Simulation summary

## tetragonal CuAlS2 (110)/cubic CuCl (110) junction
r2SCAN+rVV10 with dielectric-dependent hybrid r2SCAN band edges results
remark: this method missed its lab check
valence offset (film less substrate): 0.15 eV
conduction offset (film less substrate): 0.54 eV

## F-43m ZnSe(110) on F-43m ZnS(110)
r2SCAN+rVV10 with HSE06 band edges results
valence offset (film less substrate): 0.70 eV